First-principles data

Q: What does HSE give for Br substituting for Se in chalcopyrite AgGaSe2 [I-42d] (1 in 16) (remark: doubtful: it includes the strain energy of another functional's geometry)?
A: The substitution energy is 1.32 eV.

Task: estimate the LAK result for substitutional Ru on the Ir site in cubic NaBaIrH6 (sodium barium iridium hydride) [F-43m, #216] (1/4 substitution) (remark: doubtful: it includes the strain energy of another functional's geometry).
Answer: substitution energy 2.79 eV

Task: estimate the SevenNet-l3i5 (machine-learned potential) result for Pb substituting for Pd in TaPd [P4/nmm] (1 in 16).
Answer: substitution energy 2.40 eV

Task: estimate the r²SCAN result for substitutional B on the Te site in trigonal PdTe2 (palladium telluride) [P-3m1, #164] (1/18 substitution).
Answer: substitution energy 2.85 eV

Q: What does SevenNet-l3i5 (machine-learned potential) give for substitutional Au on the Ag site (site 2 of 3) in tetragonal Ag5Cu3 intermetallic [P4/mmm, #123] (1/20 substitution)?
A: The substitution energy is -0.25 eV.

Q: What does GGA-PBEsol give for substitutional Zn on the vanadium site in cubic VCo3 intermetallic [Pm-3m, #221] (1/8 substitution)?
A: The substitution energy is 1.42 eV.

Task: estimate the HSE result for a substitutional Al impurity in rhombohedral Bi [R-3m, #166] (1/32 substitution) (remark: doubtful: it includes the strain energy of another functional's geometry).
Answer: substitution energy 0.90 eV

Task: estimate the optB88-vdW result for Ge substituting for In in Co4InSe8 [F-43m] (1 in 4) (remark: doubtful: it includes the strain energy of another functional's geometry).
Answer: substitution energy 0.07 eV

Q: What does GGA-PBEsol give for substitutional S on the O site in tetragonal CuO (copper oxide) [P42/mmc, #131] (1/16 substitution) (remark: doubtful: a missing or small moment may come from starting with too little spin, or none)?
A: The substitution energy is 1.45 eV.

Task: estimate the DFT-LDA result for substitutional Ir on the Co site in cubic ScCo intermetallic [Pm-3m, #221] (1/16 substitution) (remark: doubtful: it includes the strain energy of another functional's geometry).
Answer: substitution energy -1.25 eV

Task: estimate the HSE result for substitutional Hf on the Ba site in rhombohedral Ba3W2O9 (barium tungsten oxide) [R-3c, #167] (1/6 substitution) (remark: doubtful: it includes the strain energy of another functional's geometry).
Answer: substitution energy 3.49 eV

Q: What does GGA-PBEsol give for substitutional C on the Si site in tetragonal Zr2MoSi2 (zirconium molybdenum silicide) [P4/mbm, #127] (1/12 substitution)?
A: The substitution energy is 2.07 eV.

Q: What does HSE give for Sb substituting for Si (site 2 of 2) in Ti5Si4 [P41212] (1 in 16)?
A: The substitution energy is 0.92 eV.

Task: estimate the PET-OMat-S (machine-learned potential) result for substitutional Sn on the Ga site (next to 3 As and 1 P) in triclinic InGa3PAs3 [P1, #1] (1/12 substitution).
Answer: substitution energy 0.78 eV

Q: What does r2SCAN+SOC give for Sb substituting for Bi (site 2 of 2) in RbKSn2Bi2 [P3m1] (1 in 8)?
A: The substitution energy is -0.26 eV.

Task: estimate the r²SCAN result for Zr substituting for Ti (site 2 of 2) in Ti3C2N [C2/m] (1 in 15).
Answer: substitution energy 0.56 eV

Task: estimate the HSE result for substitutional P on the Te site (site 2 of 2) in monoclinic Zn5STe4 [Cm, #8] (1/12 substitution) (remark: doubtful).
Answer: substitution energy 1.67 eV

Task: estimate the rVV10 result for Bi substituting for Se (site 4 of 4) in Ta3MnSe8 [Imm2] (1 in 16) (remark: not the ground state).
Answer: substitution energy 0.80 eV

Q: What does HSE give for substitutional Sc on the Ga site in spinel ZnGa2O4 (1/8 substitution)?
A: The substitution energy is -3.90 eV.

Task: estimate the HSE result for substitutional Cu on the Ru site (next to 3 Pt and 9 Ru) in hexagonal Ru5Pt intermetallic [P-62m, #189] (1/30 substitution).
Answer: substitution energy 1.03 eV

Q: What does PET-OMAD-S (machine-learned potential) give for substitutional In on the Sn site in orthorhombic ZnSnPSb [I212121, #24] (1/8 substitution)?
A: The substitution energy is -0.02 eV.

Q: What does optB88-vdW give for substitutional vanadium on the Nb site (site 3 of 3) in monoclinic HfNb3CN2 [C2, #5] (1/15 substitution) (remark: doubtful: it includes the strain energy of another functional's geometry)?
A: The substitution energy is 0.35 eV.

Q: What does r²SCAN give for substitutional Mg on the Zn site in tetragonal Zr2CoZn intermetallic [P4/mmm, #123] (1/8 substitution)?
A: The substitution energy is 1.03 eV.

Task: estimate the HSE result for substitutional O on the N site (site 2 of 2) in hexagonal Hf4InN3 (hafnium indium nitride) [P63/mmc, #194] (1/18 substitution).
Answer: substitution energy -0.43 eV

Q: What does GGA-PBEsol give for Fe substituting for Ru in Sc3RuAl2 [P4/mmm] (1 in 4)?
A: The substitution energy is 1.04 eV.

Task: estimate the r²SCAN result for substitutional Si on the Al site (site 1 of 2) in rhombohedral InGa5Al2As8 (indium gallium aluminum arsenide) [R3m, #160] (1/6 substitution) (remark: doubtful).
Answer: substitution energy 2.12 eV

Q: What does MACE-MPA-0 (machine-learned potential) give for substitutional Pd on the Pt site (site 2 of 2) in D0a NbPt3 (1/24 substitution)?
A: The substitution energy is 0.25 eV.

Task: estimate the rMS-RPBEl result for substitutional Cd on the Hg site (site 5 of 5) in monoclinic Hg5Zn2Se2Te5 [Cm, #8] (1/15 substitution) (remark: doubtful: it includes the strain energy of another functional's geometry).
Answer: substitution energy -0.43 eV

Q: What does r²SCAN give for substitutional Zr on the Mg site in cubic Mg2Si (magnesium silicide) [Fm-3m, #225] (1/32 substitution)?
A: The substitution energy is 0.48 eV.

Task: estimate the PET-OMat-S (machine-learned potential) result for substitutional vanadium on the Mo site in 2H-MoTe2 (1/8 substitution) (remark: doubtful: it includes the strain energy of another functional's geometry).
Answer: substitution energy -0.11 eV

Task: estimate the r²SCAN result for Zr substituting for Ca in CaC6 [R-3m] (1 in 8) (remark: doubtful).
Answer: substitution energy 1.29 eV

Task: estimate the GGA-PBEsol result for substitutional Mg on the Bi site (12-fold site) in monoclinic In5Sn2Bi5 intermetallic [C2/m, #12] (1/15 substitution).
Answer: substitution energy -0.09 eV